SnZn₃Hf₄O₁₂ (Im3̄)
functional: PBE
remark: doubtful: it includes the strain energy of another functional's geometry
heat of formation: -2.5 eV per atom